DFT results

Within HSE06, Tb2DyYN4 [P2/m] (remark: 4f levels left out) is found to have a calculated minimum direct energy gap of 0.88 eV.
CaTeO3 (calcium tellurite) [Pnma, no. 62] was studied in HSE06, where its calculated minimum direct energy gap equals 4.74 eV, its calculated fundamental gap including spin–orbit effects equals 4.67 eV and its calculated lowest direct bandgap including spin-orbit interaction equals 4.72 eV.